1. Zr3Sb (I-4), gap: HSE06, wavelength: 365, period: 100, width: 30, height: 150: an index that was given by hand (remark: with an index that was given by hand) 365 nm extinction ratio as a wire-grid polarizer 25.1 dB, WGP transmittance at 365 nm 66 %, film refractive index at 365 nm 1.99, k (film, λ = 365 nm) 2.64
2. intermetallic CrAu5 (Cmmm): Meep, on r2SCAN 365 nm extinction ratio as a wire-grid polarizer 21.5 dB, WGP transmittance at 365 nm 64 %
3. manganese iron boride MnFeB3 (Cmcm): Meep, on r2SCAN 365 nm extinction ratio as a wire-grid polarizer 26.3 dB, WGP transmittance at 365 nm 65 %
4. Sc4GeS2 (Cmcm): Meep, on r2SCAN 365 nm extinction ratio as a wire-grid polarizer 21.9 dB, WGP transmittance at 365 nm 65 %